crystal, symmetry, method, remark, electron effective mass [electron masses]
ordered Ra2SrSe1.5S1.5, C2, r2SCAN meta-GGA, doubtful, 0.44
ordered Mg0.5Zn0.5Se0.75Te0.25, R3m, mTASK, -, 0.24
Al2CO, I-42d, r2SCAN meta-GGA, -, 0.38
ordered Mg0.75Cd0.25O, C2/m, mBJ, -, 0.40
ordered Mg0.5Hg0.5S, Cm, DFT (PBEsol), -, 0.15
AgMg2AlO4, I-42m, r2SCAN meta-GGA, -, 0.35
Ag2TeI4, I4/m, DFT-LDA, -, 0.54
CaSrMgMoO6, F-43m, r²SCAN+D3(BJ), doubtful, 1.09
Ag2RbPS4, I-42m, SOGGA, -, 0.23
MgGa2SeSTe2, P1, DFT-LDA, -, 0.18
AlSiS3, C2/m, rVV10, -, 0.46
SrMgS2, P4/mmm, DFT (PBEsol), -, 0.19
SbScF6, R-3, EV93, -, 1.22
RbLi2Bi, Fm-3m, r2SCAN meta-GGA, -, 0.10
ordered Cs0.5Rb1.5Te0.5Se0.5, I2_12_12_1, DFT (PBEsol), -, 0.31
HfV2O4, Imma, optPBE-vdW, -, 1.15